Simulation summary

* As1 Bi3 Se2 (space group No. 15): r²SCAN, intrinsic part, bands filled at 300 K spin Hall conductivity in r2SCAN with the spin along its own flow 78 ħ/e S/cm, spin Hall conductivity in r2SCAN 273 ħ/e S/cm
* Ni6 S14 Zr7 (space group No. 143): DFT-r2SCAN volume 17.6 Å³ per atom
* Hg1 In4 P5 (space group No. 82): r²SCAN+rVV10, with independent particles film's extinction coefficient k at 193 nm 2.47, film's refractive index n at 193 nm 1.50, thickness for an optical density of 3 at 193 nm 44 nm
* yttrium molybdate (Y2Mo3O12) (space group No. 14), temperature: 300: Boltzmann equation in PET-MAD, on a structure that the potential relaxed and DFT didn't share of the lattice thermal conductivity that is tunnelling between modes at 300 K by the Boltzmann equation in a learned potential 33.00 %, share of the heat-carrying phonons' scattering that is by four-phonon collisions at 300 K by the Boltzmann equation in a learned potential 5.0 %, free path beyond which half of the heat is carried at 300 K by the Boltzmann equation in a learned potential 22.0 nm, lattice thermal conductivity along a at 300 K by the Boltzmann equation in a learned potential 2.12 W/(m K), lattice thermal conductivity along b at 300 K by the Boltzmann equation in a learned potential 1.76 W/(m K), lattice thermal conductivity along c at 300 K by the Boltzmann equation in a learned potential 1.43 W/(m K)